Calculated properties

With SOGGA, we obtain for a neutral vacant Ga site (Vac(Ga)) in ordered MgIn₀.₈Ga₀.₂ (space group #123) (40-atom cell) an electronic density of states near the Fermi level (within about 0.4 eV) of 0.411 states/eV per atom. With HISS, we obtain for Mo-site Al (Al(Mo)) in Mo₂Ga₂C (space group #194) (8.33% Al) an electronic density of states near the Fermi level (within about 0.4 eV) of 0.273 states/eV per atom. With r2SCAN meta-GGA, we obtain for WPt₉In₂ (space group #123) an electronic density of states near the Fermi level (within about 0.4 eV) of 0.486 states/eV per atom. With vdW-DF-cx, we obtain for Pd-site Cd (Cd(Pd)) (site 4 of 5) in Mg₃Pd₁₂Ga (space group #123) (1 in 24) an electronic density of states near the Fermi level (within about 0.4 eV) of 0.733 states/eV per atom.